Computed values

trinickel aluminide (space group No. 221), randomly located oxygen interstitial defects (O_i), 5.8 defects per 100 lattice sites, initialized ferromagnetically, no phonons, orientationally averaged; PBEsol + Kubo-Greenwood (remark: not checked against measurements; any ferromagnetism of this host is weak, and may not be real); spin-up residual resistivity (spin parallel to the initial moments): 320 μΩ·cm; single-spin-channel residual resistivity ρ$_0$ (spin antiparallel to the initial magnetisation): 200 μΩ·cm
cobalt disilicide (space group No. 225), random vacancies on the Si sublattice, defect concentration 18% on the Si sublattice, 12.1 per 100 sites overall, FM starting configuration, frozen lattice, orientationally averaged; r2SCAN + Kubo-Greenwood on PBEsol geometries (remark: the true value may be far higher, owing to localization; the lattice partly rebuilt itself on relaxing; a cell changed shape, which a film might not allow; not fully relaxed; this functional tends to overestimate metals' moments); spin-up residual resistivity (spin parallel to the initial moments): 590 μΩ·cm; single-spin-channel residual resistivity ρ$_0$ (spin antiparallel to the initial magnetisation): 660 μΩ·cm
dicobalt silicide (space group No. 62), random distribution of Co on the Si sublattice, defect concentration 19% on the Si sublattice, 6.2 per 100 sites overall, FM starting configuration, frozen lattice, orientationally averaged; r2SCAN + Kubo-Greenwood on PBEsol geometries (remark: may be somewhat high, as the method gives the perfect crystal a resistivity too; unreliable and perhaps mostly an artifact, as the method gives even the perfect crystal a sizable resistivity; the host has few or slow carriers, so it may be off severalfold; functionals differ widely on it; any ferromagnetism of this host is weak, and may not be real; this functional tends to overestimate metals' moments); spin-up residual resistivity (spin parallel to the initial moments): 84 μΩ·cm; single-spin-channel residual resistivity ρ$_0$ (spin antiparallel to the initial magnetisation): 400 μΩ·cm
cobalt (space group No. 194), randomly located nitrogen interstitial defects (N_i), 12.0 defects per 100 lattice sites, initialized ferromagnetically, no phonons, orientationally averaged; LDA + Kubo-Greenwood on PBEsol geometries (remark: not checked against measurements; functionals differ widely on it); spin-up residual resistivity (spin parallel to the initial moments): 140 μΩ·cm; single-spin-channel residual resistivity ρ$_0$ (spin antiparallel to the initial magnetisation): 140 μΩ·cm